- BN (F-43m), C on B's site next to C on B's site, charge +1, spin 1/2, about Cs symmetry, nucleus: B with 4 N at 1.54 to 1.60 Å, 2.55 Å from the atom with the most spin, mean of 2 alike: r2SCAN on HSE06 geometries (remark: in a test radical the isotropic part was over 25% off the all-electron value) isotropic hyperfine parameter a for ¹¹B 6.27 MHz, b(¹¹B) (A∥ = a + 2b) 1.23 MHz